Computed values

Calculations on Au substituting for Sb in rhombohedral Sb2Te3 (space group R-3m) (1 in 14) with r2SCAN+D3(BJ) yield a lattice constant a of 4.248 Å, a lattice constant c of 30.63 Å, a mean distance from the doped site to its 6 nearest neighbours of 2.952 Å and a change in volume per atom of -2.453 %.

Calculations on Al$_{4}$Sc$_{4}$GaYN$_{10}$ (space group C2, no. 5) with PBE0 (remark: doubtful: it includes the strain energy of another functional's geometry) yield an energy of mixing from YSc2Al2N5 and GaSc2Al2N5 in the C2/m structure of -0.632 meV/atom.

With PBEsol+DMFT, we obtain for the (100) surface of BaMn2Ge2 (space group I4/mmm) (8.1 Å film) a largest lasting moment of a d shell in the paramagnet of 2.888 μB and a largest instantaneous moment of a d shell of 3.178 μB.

With PBEsol, we obtain for a (100)-oriented surface of orthorhombic Zn3SSeTe (space group Imm2) (6.1 Å thick layer) a surface energy of 0.4 J/m2.